{"compound": "SiO2(101) (α-cristobalite, 4.9 single silanols/nm²)", "system": "band of the bend of OH bonded to Si (the lower in wavenumber of 2 such; one mode per cell) at the reacting site after the step Ge-O-H* + Hf(NMe2)4 → Ge-O-Hf(NMe2)3* + HNMe2 (earlier: GeCl4 binds at O-H and loses Cl as HCl, then H2O replaces the grafted group's Cl with OH, releasing HCl (three times)), 1.6 nm² cell", "method": "DFT-PBEsol", "remark": "such values missed their lab check in r2SCAN+rVV10; the product may have lower forms", "harmonic wavenumber [1/cm]": 1054}